r2SCAN run on Hf (space group P63/mmc), interstitial H, most stable site, H next to 4 Hf (remark: rough, from a coarse k-mesh) finished: relaxation volume = 3.3 Å³
HSE06 run on alpha-alumina, substitutional Mg impurity at the Al site, minimum-energy configuration at every charge state (remark: not checked against measurements) finished: relaxation volume (charge -1, Fermi level at the valence band top) = 4.6 Å³, relaxation volume (charge -1, Fermi level at the conduction band bottom) = -3.6 Å³, slope of the formation energy with tensile biaxial strain in the (001) plane (charge -1, Fermi level at the valence band top) = -209 meV/%, slope of the formation energy with tensile strain under uniaxial stress along [100] (charge -1, Fermi level at the valence band top) = -73 meV/%
r²SCAN (VASP) run on Al (aluminum) (space group Fm-3m), Al-site Ag at the (111) ISF finished: relaxation volume (far from the fault) = 1.8 Å³
RPBE run on Cu (space group Fm-3m), Ga on Cu's site next to a vacancy of Cu, in the lowest form on its migration path (remark: a rival form or path lies close; the same calculation in PBEsol missed its lab check) finished: relaxation volume = -1.3 Å³
HSE06 run on monoclinic hafnium oxide (space group P21/c), O self-interstitial, minimum-energy configuration at every charge state (remark: not checked against measurements) finished: relaxation volume (charge +1, Fermi level at the valence band top) = 6.7 Å³, relaxation volume (charge +1, Fermi level at the conduction band bottom) = 6.8 Å³
r2SCAN run on β-gallium oxide (space group C2/m), substitutional Co impurity at the Ga site, minimum-energy configuration at every charge state (remark: not checked against measurements) finished: relaxation volume (charge -1, Fermi level at the valence band top) = 3.7 Å³, relaxation volume (charge -1, Fermi level at the conduction band bottom) = -3.5 Å³
r2SCAN run on TiSi2 (titanium disilicide) (space group Cmcm), substitutional Cl impurity at the Si site, Si (4c), 1NN: Si, 2.38 Å finished: relaxation volume (216-site supercell) = 8.0 Å³, distance from the defect atom to the nearest Ti atom = 2.54 Å, displacement of the Cl defect atom from the center of its site = 0.21 Å, Bader charge of the Cl defect atom = -0.86 e
HSEsol run on InGaZnO4 (IGZO) (space group P2/m), pair made of a missing Ga atom and a missing O atom, cation-ordered phase, lowest-total-energy configuration at each defect charge (remark: not checked against measurements) finished: relaxation volume (charge 0) = 3.3 Å³
r2SCAN run on Au (gold) (space group Fm-3m), H interstitial finished: relaxation volume (216-site supercell) = 5.3 Å³, distance from the defect atom to the nearest Au atom = 1.90 Å, Bader charge of the H defect atom = -0.04 e
HSE06 run on zinc blende gallium arsenide (space group F-43m), substitutional Mg impurity at the Ga site, minimum-energy configuration at every charge state finished: relaxation volume (charge -1, Fermi level at the valence band top) = 7.0 Å³, relaxation volume (charge -1, Fermi level at the conduction band bottom) = -11.8 Å³, slope of the formation energy with tensile biaxial strain in the (001) plane (charge -1, Fermi level at the valence band top) = -36 meV/%, slope of the formation energy with tensile strain under uniaxial stress along [110] (charge -1, Fermi level at the valence band top) = -18 meV/%
r2SCAN run on CuAl2 (copper dialuminide) (space group I4/mcm), Ar diffusing interstitially, highest TS for 3D diffusion, Ar coordination: 4 Al + 2 Cu, off-lattice host Al (remark: rough, from a coarse k-mesh) finished: relaxation volume = 39.3 Å³
HSE06 run on wurtzite aluminum nitride (space group P63mc), pair made of a substitutional Zn impurity at the Al site and a missing Al atom, in the lowest-energy configuration along its migration path (remark: the pair may not be bound; a rival form or path lies close; not checked against measurements) finished: relaxation volume (charge -4, Fermi level at the valence band top) = 13.1 Å³, relaxation volume (charge -4, Fermi level at the conduction band bottom) = -14.9 Å³
DD-r²SCAN run on 4H-silicon carbide, W interstitial, minimum-energy configuration at every charge state (remark: not checked against measurements) finished: relaxation volume (charge +1, Fermi level at the valence band top) = 15.3 Å³, relaxation volume (charge +1, Fermi level at the conduction band bottom) = 15.8 Å³, slope of the formation energy with tensile biaxial strain in the (001) plane (charge +1, Fermi level at the valence band top) = -550 meV/%, slope of the formation energy with tensile strain under uniaxial stress along [100] (charge +1, Fermi level at the valence band top) = -219 meV/%
RPBE run on B20 cobalt monosilicide, missing Co atom (remark: not checked against measurements) finished: relaxation volume = -3.0 Å³, slope of the formation energy with tensile biaxial strain in the (001) plane = 47 meV/%, slope of the formation energy with tensile strain under uniaxial stress along [100] = 17 meV/%
r2SCAN run on TaSi2 (tantalum disilicide) (space group P6222), Si vacancy at the (0001) stacking fault, R = 1/6[2-1-10] finished: relaxation volume (far from the fault) = -1.2 Å³
r2SCAN run on c-boron nitride, substitutional Zn impurity at the B site, minimum-energy configuration at every charge state (remark: not checked against measurements) finished: relaxation volume (charge 0) = 9.5 Å³, slope of the formation energy with tensile biaxial strain in the (001) plane (charge 0) = -365 meV/%, slope of the formation energy with tensile strain under uniaxial stress along [110] (charge 0, minimum over orientations) = -184 meV/%, slope of the formation energy with tensile strain under uniaxial stress along [110] (charge 0, maximum over orientations) = -184 meV/%
r2SCAN run on AlTiN2 (space group I41/amd), F diffusing interstitially, at rest F takes a site of N and pushes that atom out, at the highest saddle for diffusion in three dimensions, F next to 1 Al and 1 Ti and 2 N (remark: rough, from a coarse k-mesh) finished: relaxation volume = 14.8 Å³
HSE06 run on wurtzite GaN (space group P63mc), Si on N's site, in its lowest form at each charge (remark: not checked against measurements) finished: relaxation volume (charge 0) = 17.4 Å³, slope of the formation energy with tensile biaxial strain in the (001) plane (charge 0) = -275 meV/%, slope of the formation energy with tensile strain under uniaxial stress along [100] (charge 0, minimum over orientations) = -136 meV/%, slope of the formation energy with tensile strain under uniaxial stress along [100] (charge 0, maximum over orientations) = -72 meV/%
HSE06 run on diamond-cubic germanium, pair made of As at a substitutional site and P at a substitutional site, minimum-energy configuration at every charge state finished: relaxation volume (charge 0) = 0.3 Å³, slope of the formation energy with tensile biaxial strain in the (001) plane (charge 0) = -2 meV/%, slope of the formation energy with tensile strain under uniaxial stress along [110] (charge 0, minimum over orientations) = -35 meV/%, slope of the formation energy with tensile strain under uniaxial stress along [110] (charge 0, maximum over orientations) = 33 meV/%
r2SCAN run on diamond cubic silicon, Fe at a substitutional site, minimum-energy configuration at every charge state finished: relaxation volume (charge +1, Fermi level at the valence band top) = 0.4 Å³, relaxation volume (charge +1, Fermi level at the conduction band bottom) = -2.4 Å³, slope of the formation energy with tensile biaxial strain in the (001) plane (charge +1, Fermi level at the valence band top, minimum over orientations) = -44 meV/%, slope of the formation energy with tensile biaxial strain in the (001) plane (charge +1, Fermi level at the valence band top, maximum over orientations) = 78 meV/%, slope of the formation energy with tensile strain under uniaxial stress along [110] (charge +1, Fermi level at the valence band top, minimum over orientations) = -20 meV/%, slope of the formation energy with tensile strain under uniaxial stress along [110] (charge +1, Fermi level at the valence band top, maximum over orientations) = 36 meV/%
DD-r²SCAN run on beta-Si3N4 (space group P63/m), O on N's site next to a vacancy of N, in its lowest form at each charge (remark: not checked against measurements) finished: relaxation volume (charge -1, Fermi level at the valence band top) = 0.3 Å³, relaxation volume (charge -1, Fermi level at the conduction band bottom) = -2.0 Å³
r2SCAN run on alpha-quartz SiO2 (space group P3221), interstitial Hf, in the lowest form on its migration path (remark: depends on the cell's size; a rival form or path lies close; not checked against measurements) finished: relaxation volume (charge +4, Fermi level at the valence band top) = -20.7 Å³, relaxation volume (charge +4, Fermi level at the conduction band bottom) = 39.0 Å³
DD-r²SCAN run on anatase TiO2 (space group I41/amd), Ge on Ti's site, in its lowest form at each charge (remark: not checked against measurements) finished: relaxation volume (charge 0) = -2.7 Å³, slope of the formation energy with tensile biaxial strain in the (001) plane (charge 0) = 45 meV/%, slope of the formation energy with tensile strain under uniaxial stress along [100] (charge 0) = 18 meV/%
RPBE run on fluorite-type CoSi2 (space group Fm-3m), Cr on Co's site (remark: not checked against measurements) finished: relaxation volume = 6.1 Å³, local moment on the solute = 1.1 μB, change in the total moment from the defect = 1.3 μB, slope of the formation energy with tensile biaxial strain in the (001) plane (minimum over orientations) = -134 meV/%, slope of the formation energy with tensile biaxial strain in the (001) plane (maximum over orientations) = -6 meV/%, slope of the formation energy with tensile strain under uniaxial stress along [100] (minimum over orientations) = -41 meV/%